Calculated properties

| compound | space group | system | method | remark | result |
|---|---|---|---|---|---|
| AlN (wurtzite), Zn content 33.3% and Ta content 16.7% of cation sites | - | fully relaxed, single Al24Zn16Ta8N48 SQS | HSE06 hybrid DFT | the same calculation in r2SCAN+rVV10 missed its lab check; linear only in small strains | electromechanical coupling kt² 16.8 % |
| formation of the Cl⁺ fragment ion from gaseous CCl2BrI⁺ by neutral loss of CClBrI | - | - | ωB97M-V//ωB97X-D3(BJ) | not checked against measurements; the ion is at best metastable | dissociation energy at 0 K 6.31 eV |
| atomic H adsorbed on Rh(111) precovered with 12.7 H per nm² | - | 1.57 nm² cell | r²SCAN+rVV10//rev-vdW-DF2 | the same calculation in rev-vdW-DF2 missed its lab check on clean surfaces; the slab's lower magnetic state isn't used; the clean surface's cell may differ in width | change in adsorption energy from the clean surface (positive if weaker) 0.05 eV |
| BuNH2 adsorbed on β-Si3N4(0001) with 6.0 NH2 and 6.0 NH per nm² | - | undissociated, 0.67 molecules/nm² | HSE06-D3//r²SCAN+rVV10 | not checked against measurements | adsorption energy (negative if bound) -0.52 eV |
| bare Si(100), with buckled dimers (p(2×2)) | - | C atom (bonded to O and Mo; C-O 1.14 Å, C-Mo 2.11 Å; one of 2 alike) of intact adsorbed Mo(CO)6, coverage 0.85 per nm² | r²SCAN ΔSCF on r²SCAN+rVV10 geometries | not checked against measurements; at best metastable, as a reacted form is lower | initial-state part of the C 1s shift (relative to C bonded to O and Mo in gaseous hexacarbonylmolybdenum) 0.55 eV |
| a-InGaZnO (In:Ga:Zn = 1:2:1) | - | O atom (neighbours In at 2.05 Å (which has 6 O), In at 2.10 Å (5 O), In at 2.19 Å (6 O), In at 2.28 Å (5 O)), quenched structure 3, no defects | r²SCAN ΔSCF | not checked against measurements; a learned potential made the glass | core-level O 1s binding-energy shift (relative to its element's mean in the defect-free film) -0.22 eV |
| B–Cl bond cleavage in adsorbed BCl on Ir(111), leaving B* and Cl* | - | - | harmonic transition-state theory on r²SCAN+rVV10//rev-vdW-DF2 | the same calculation in rev-vdW-DF2 missed its lab check on barriers | log10 of the forward rate constant in s⁻¹ (200 °C) -0.3; log10 of the forward rate constant in s⁻¹ (300 °C) 1.9; log10 of the forward rate constant in s⁻¹ (400 °C) 3.5; log10 of the backward rate constant in s⁻¹ (300 °C, per site at unit coverages) 6.3 |
| the gas-phase reaction Ru(MeCp)(dmpd) + H2 → Ru(MeCp)H + Hdmpd | - | dmpd: 2,4-dimethylpentadienyl | ωB97M-V//PBE0-D3(BJ) | not checked against measurements; unsure, as CCSD(T) disagrees | reaction enthalpy at 298 K 266.8 kJ/mol; Gibbs energy of reaction at 298 K and 1 bar 234 kJ/mol; Gibbs energy of reaction at 500 K and 1 bar 212 kJ/mol; Gibbs energy of reaction at 700 K and 1 bar 192 kJ/mol |
| cubic Y2O3 | - | pair made of substitutional F on the O site and substitutional N on the O site, ground-state configuration in each charge state | DD-r²SCAN | the pair may not be bound; not checked against measurements | relaxation volume (charge +3, Fermi level at the valence band top) 7.4 Å³; relaxation volume (charge +3, Fermi level at the conduction band bottom) 21.4 Å³ |
| substrate-free Hf0.5Zr0.5O2 film with a thickness of 8 cation layers, cut parallel to the (110) plane of the polar Pca21 crystal | - | polar axis c, Hf and Zr in alternate planes, in-plane lattice relaxed, with areas as cut, bare | one-shot HSE06 on r²SCAN+rVV10 orbitals and geometries | not checked against measurements; the k-mesh can miss a band edge | ionisation energy (mean of both faces) 6.69 eV; electron affinity (mean of both faces) 1.42 eV; calculated band gap (counting any surface states) 5.28 eV |
| Si in place of one N atom 2.4 Å below the N-terminated ε-TaN(10-11) surface | - | - | BEEF-vdW on rescaled rev-vdW-DF2 geometries | the same calculation in rev-vdW-DF2 missed its lab check on pure metals | substitution energy (Si taken from solid Si, N returned to gaseous NH3 minus 3/2 H2) 4.86 eV; segregation energy (from the like site 4.8 Å deep, negative if this site is favored) -0.45 eV |
| reaction of PO(OH)2-OPO(OH)2 (phosphosilicate glass model cluster) with liquid water to break the P–O bond | - | adduct-free direct route in pure H₂O, 3 explicit waters in addition to the reactants | r²SCAN-D4/SMD//B3LYP-D4 | this method missed its lab check | Gibbs energy of the reactant complex relative to the separated reactants (25 °C) -52.9 kJ/mol; Gibbs energy of the transition state relative to the separated reactants (P-O forms, P-O breaks and 3 H transfers, 25 °C) 49.8 kJ/mol; Gibbs energy of the product complex relative to the separated reactants (25 °C) -78.8 kJ/mol |
| amorphous SiO2 with 4.1 OH/nm² | - | reaction O-[C3H9Si]* + Ru(acac)2(CO)2 → O-Ru(acac)(CO)2* + [C3H9Si]acac (Ru(acac)2(CO)2 = bis(acetylacetonato)dicarbonylruthenium) at a full inhibitor layer of (dimethylamino)trimethylsilane (bound by SiMe3(NMe2) + H* → SiC3H9* + C2H7N; 2.8 per nm²), less one molecule per cell,, 1.45 nm² periodic slab, gas held at 10 Pa | transition-state theory on optB88-vdW//r²SCAN+rVV10 | not checked against measurements; a higher saddle may lie on the way; crowded by its periodic images; one patch of a glass that a learned potential made; the slab has a lower form; with estimated vibrations | log10 of the rate constant of the reaction from the adsorbed state in s⁻¹ (250 °C) -17.3 |
| sapphire (Al2O3) | - | substitutional As on the Al site, charge -1, spin 1/2, about C3 symmetry, nucleus: O with 4 Al at 1.87 to 1.99 Å, 2.9 Å from the atom with the most spin, mean of 3 alike | HSE06 hybrid DFT | - | isotropic ¹⁷O hyperfine coupling a -21.0 MHz; axial ¹⁷O hyperfine coupling b (A∥ = a + 2b) -3.65 MHz; quadrupole coupling eQVzz/h of ¹⁷O 2.27 MHz; field-gradient asymmetry η 0.41; net spin on the atom (in its Voronoi cell) 0.035 electrons; net s spin on the atom (in its PAW sphere) 0.002 electrons |
| WF4(SH)⁺ + F + 2e⁻ channel in electron ionization of gaseous WF5(SH) | - | - | r²SCAN-D4//ωB97X-D3(BJ) | not checked against measurements | thermochemical threshold energy at 0 K 13.07 eV |
| a single Mo adatom on Cu(110) under 1.5% of biaxial compression | - | - | transition-state theory on r²SCAN+rVV10 | not checked against measurements; the adatom is metastable, as it's lower once it enters or rearranges the surface; functionals disagree on its spin; the prefactor is assumed, and may be tenfold off | rate per path of exchange with a surface atom (25 °C) 1.2e+09 s⁻¹; rate per path of exchange with a surface atom (100 °C) 5.1e+09 s⁻¹; rate per path of exchange with a surface atom (250 °C) 2.6e+10 s⁻¹; rate per path of exchange with a surface atom (400 °C) 6.6e+10 s⁻¹ |
| ZrSi2 | Cmcm | cobalt displaced off-center from the zirconium lattice site | RPBE | not checked against measurements | formation energy relative to that of Co's most stable site (extreme Zr-rich limit, where a native defect costs no energy) 2.66 eV; formation energy relative to that of Co's most stable site (extreme Si-rich limit, where a native defect costs no energy) 0.00 eV; formation energy relative to that of Co's most stable site (chemical potentials midway between their two extremes) 0.44 eV |
| free-standing (210) slab of antipolar orthorhombic (Pbca) ZrO2 with 7 cation layers | - | orientation given in the axes of a 10.1 × 5.3 × 5.1 Å cell, both faces clean | r²SCAN+rVV10 | not checked against measurements | mean cation Bader charge in cation layer 7 (counted from the face with the higher vacuum level) 2.59 e |
| low-k organosilicate glass (SiCOH) with a 1:3 CH3:Si ratio (Si30C10O55H30 supercell) | - | one HCl molecule, lowest-energy solute site in one amorphous cell, centred 2.58 Å from the nearest atom of the solute-free host, minimum solute–host separation r(H–O) = 1.78 Å | rev-vdW-DF2 on r²SCAN+rVV10 geometries | not checked against measurements; the glass is a bond-switching model | solution energy (from the free gas, negative if bound) -0.42 eV |
| a-InGaZnO (In:Ga:Zn = 2:1:1) | - | In atom (bonded to 5 O; 3.88 Å from the defect) at an O vacancy holding two H (charge +2; as one H on metal and a hydroxyl; the missing O was bonded to 1 In, 1 Ga and 2 Zn; nearest metals In at 1.8 Å, Zn at 2.0 Å, Zn at 2.2 Å, Ga at 2.4 Å and Zn at 3.6 Å) | r2SCAN meta-GGA | such values missed their lab check, which had only other elements; a learned potential made the glass | quadrupole coupling C_Q of ¹¹⁵In -239 MHz; field-gradient asymmetry η 0.70 |
| conversion of Ir(acac)(CO) to Ir(SiH2Cl)(acac)Cl(CO) by vapor-phase oxidative addition of SiH2Cl2 | - | acac: acetylacetonate | ωB97X-D3(BJ) | - | Si-Cl distance (broken bond, in the product) 2.99 Å; Si-Cl Mayer bond order (broken bond, in the product) 0.15; Ir-Si distance (new bond in the product) 2.28 Å; Ir-Si Mayer bond order (new bond in the product) 1.02; Ir-Cl distance (new bond in the product) 2.31 Å; Ir-Cl Mayer bond order (new bond in the product) 0.81 |
| amorphous-phase InGaZnO4 | - | In atom (bonded to 6 O at 2.04 to 2.64 Å), quenched structure 6, no defects | HSE06 on r²SCAN geometries | such values missed their lab check, which had only other elements; a learned potential made the glass | quadrupole coupling C_Q of ¹¹⁵In 167 MHz |
| TiSi2 | Fddd | C54 structure, axes b < a < c, in compression along [001], other stresses relaxed | DFT (PBEsol) | not checked against measurements; in r2SCAN an instability sets in before the peak | ideal compressive strength (first peak of the true stress) 85.1 GPa; engineering compressive strain at the peak stress 16.6 % |
| gas-phase ligand-exchange reaction NbF5 + SiCl4 → NbClF4 + SiCl3F | - | - | transition-state theory with Eckart tunneling on r²SCAN-D4//ωB97X-D3(BJ) | not checked against measurements | log10 of the rate constant in cm³ molecule⁻¹ s⁻¹ (100 °C, high-pressure limit) -23.2; log10 of the rate constant in cm³ molecule⁻¹ s⁻¹ (200 °C, high-pressure limit) -21.4; log10 of the rate constant in cm³ molecule⁻¹ s⁻¹ (300 °C, high-pressure limit) -20.1; log10 of the rate constant in cm³ molecule⁻¹ s⁻¹ (400 °C, high-pressure limit) -19.2 |